DFT results

r2SCAN+rVV10 gives a Bi-for-S substitution in Ge4SeS3 [P-1] (an ordered alloy, on the 2i site with 3 Ge neighbours at a mean 2.43 Å) a number of unpaired electrons (q = +1) of 0.0, a number of unpaired electrons (q = 0) of 1, a number of unpaired electrons (q = -1) of 0.0 and a local magnetic moment on the Bi atom in charge state 0, within its PAW sphere of 0.28 Bohr magnetons. DD-PBE0 on HSE06 geometries predicts that an Al–Li defect pair (Al_{Hf}–Li_{i}) in monoclinic HfO2 [P21/c] (charge +1, spin 1/2, about C1 symmetry, nucleus: O with 1 Al at 1.90 Å, 1 Li at 1.92 Å, 1 O at 2.17 Å and 2 Hf at 2.20 to 2.74 Å, with the most spin) has an isotropic ¹⁷O hyperfine constant A_iso of -54.0 MHz, an anisotropic ¹⁷O hyperfine coupling constant b (A∥ = a + 2b) of -83.1 MHz, a CQ(¹⁷O) of -8.69 MHz and an atomic spin population (Voronoi partitioning) of 0.522 electrons. HSE06 on r2SCAN geometries predicts that a Ga atom (neighbours O at 1.86, 1.91, 2.02 and 2.07 Å; nearest metal Ga at 2.82 Å; 1.81 Å from the defect) with the most spin in its sphere at an O vacancy with one H 3.3 Å away (charge 0; as H on metal; the missing O was bonded to 3 Ga; the metals nearest to the vacant site are Ga at 1.4 Å, Ga at 1.8 Å, Ga at 2.2 Å, Ga at 3.2 Å and Ga at 3.6 Å) in In-Ga-O in the amorphous phase (In:Ga at. ratio 1:5) (remark: not checked against measurements; a learned potential made the glass; this method's Ga and In couplings were 30 to 70% too small in two measured radicals; the isotropic part lacks core polarization; this form is never the stable one in HSE06) has an isotropic hyperfine parameter for ⁶⁹Ga of 1801 MHz, a ⁶⁹Ga principal hyperfine coupling (smallest in magnitude) of 1737 MHz, an intermediate-magnitude principal value of the ⁶⁹Ga hyperfine tensor of 1738 MHz and a principal ⁶⁹Ga hyperfine coupling constant of largest magnitude of 1929 MHz. LAK with a full core hole on r2SCAN geometries gives an O atom (neighbours Ga at 1.85 Å (which has 4 O), Zn at 1.90 Å (4 O), Ga at 1.93 Å (3 O); 3.07 Å from the defect) at an O vacancy (charge 0; the missing O was bonded to 1 Ga and 2 Zn; nearest metals Zn at 1.6 Å, Ga at 1.6 Å, Zn at 2.1 Å, Zn at 3.3 Å and Ga at 3.3 Å) in In-Ga-Zn oxide (amorphous, 1:1:2 metal atomic ratio) (remark: such values missed their lab check; a learned potential made the glass; includes a lasting rearrangement of the glass) an O K-edge onset energy relative to that of the same atom in the defect-free cell of -0.43 eV and an O K-edge NEXAFS centroid shift referenced to the same atom without the defect of 0.05 eV. optB88-vdW//rev-vdW-DF2 predicts that the reaction Ir(Me-amd)(CO)2* + O* → Ir(CH3NC(CH3)NCH2)(CO)2* + OH* on Ir(111) precovered with 7.4 O per nm² (1.61 nm² cell, Me-amd: N,N'-dimethylacetamidinate) (remark: the same calculation in rev-vdW-DF2 missed its lab check on clean surfaces' barriers) has an activation barrier with respect to the separately adsorbed reactants of 0.97 eV. harmonic transition-state theory on r2SCAN+rVV10//rev-vdW-DF2 predicts that the reaction Ti(CH3)Cp2* → Ti(CH3)(Cp)* + (Cp)* on Si/Ti-terminated C54-TiSi2(131) (axes a < b < c) (remark: the same calculation in rev-vdW-DF2 missed its lab check on barriers; an adsorbate's ring lies on the surface, and has nearly left its metal) has a log10(kf/s⁻¹) at 200 °C of 11.5, a log10(kf/s⁻¹) at 300 °C of 11.7 and a log10(kf/s⁻¹) at 400 °C of 11.9. r²SCAN gives an O atom (bonded to 1 Ga and 2 Zn; 2.84 Å from the defect) at interstitial H (charge +1; as a hydroxyl; nearest metals Ga at 2.5 Å, Zn at 2.5 Å, Zn at 2.6 Å, In at 2.8 Å and Ga at 3.0 Å) in In-Ga-Zn oxide (amorphous, 1:2:1 metal atomic ratio) (remark: such values missed their lab check; a learned potential made the glass) a ¹⁷O QCC (C_Q) of 5.25 MHz and a quadrupole asymmetry parameter η of 0.62. r²SCAN gives a Si–Ti defect pair (Si_{C}–Ti_{Si}) in 4H-SiC (4H polytype, charge +3, Cs symmetry, local vibrational mode: the 2nd highest of 6, mostly of atoms other than the defect's Si, in a phonon gap) (remark: its lab check passed, but had no case like this; the ground state's spin is unsure) a harmonic vibrational wavenumber of 710 cm^-1. HSE06-D3(BJ)//r2SCAN+rVV10 predicts that the ligand transfer F* + SiHCl(CH3)2 → Cl* + SiHF(CH3)2, which hands Cl to a top Hf atom (originally bonded to 6 F) on amorphous HfOF2 model (1.39 nm² cell) (remark: not checked against measurements; one site of one small amorphous model) has a ΔE_ads before reaction (negative if bound) of -0.99 eV, an energy of the separated products relative to the separated reactants of -0.13 eV, a reaction energy before product desorption, relative to the separated reactants of -0.80 eV and an energy change on desorption of the gaseous product of 0.67 eV. DD-r2SCAN gives an As-for-O substitution in ZnO (net spin 1 μB at charge +4 and 0 μB at charge +3) (remark: it has rearranged away from the named sites; one charge is never the lowest (negative U); the same atoms are lower as another defect; an unsure charge correction; such values missed their lab check) an E_rel (q = +4, from the q = +3 geometry) of 0.93 eV, a S (q = +4, from the q = +3 geometry) of 37, an effective phonon energy at charge +4, +4/+3 configuration coordinate of 21 meV, an E_rel (q = +3, from the q = +4 geometry) of 1.02 eV, a S (q = +3, from the q = +4 geometry) of 37 and an effective phonon energy at charge +3, +4/+3 configuration coordinate of 24 meV. optB88-vdW//rev-vdW-DF2 gives Ti(CH3)Cl3 on Al-terminated Al3Ti(110) with 7.1 preadsorbed CH3 per nm² (1.4 nm² cell) (remark: the same calculation in rev-vdW-DF2 missed its lab check on clean surfaces; an adsorbed state may be short-lived; the layer has a lower arrangement that the search missed; the search may have missed a lower arrangement of the layer; the layer is metastable; it binds differently on the clean surface) an adsorption energy relative to that on the clean surface (positive = destabilized) of 1.75 eV. LDA on rescaled PBEsol geometries predicts that the densely packed step exposing a triangular microfacet (step B) on the (111) facet of CoSi2 (fluorite structure, unreconstructed, one layer high) (remark: the same calculation in r2SCAN+rVV10 missed its lab check) has an isolated-ledge energy per unit length extrapolated from vicinal surfaces with 4.3–14.1 Å wide terraces of 179.5 meV/Å.